Computed values

1. rhombohedral In1 O3 Sc1 (R-3), ε<sub>biax</sub> = -0.5% in the (0001) plane: DFT-PBEsol lowest optical phonon frequency at Γ (imaginary shown as negative) 125.9 cm⁻¹, mean clamped-ion dielectric constant 4.401, zero-frequency electronic refractive index (directional average) 2.098, linear birefringence (e-ray index minus o-ray index) -0.158
2. monoclinic Al2 In4 N3 P3 (Cm): DFT-PBEsol lowest optical phonon frequency at Γ (imaginary shown as negative) 57.72 cm⁻¹